Within r2SCAN, LiAlB2O5 (#15) is found to have a bulk modulus B_0 of 61 GPa.

Within r²SCAN+rVV10, Be2(PO4)(OH)·2H2O (#14) is found to have a principal EFG component V_zz at the P site of 0.82 ×10²¹ V/m² and a quadrupole asymmetry parameter for phosphorus of 0.42.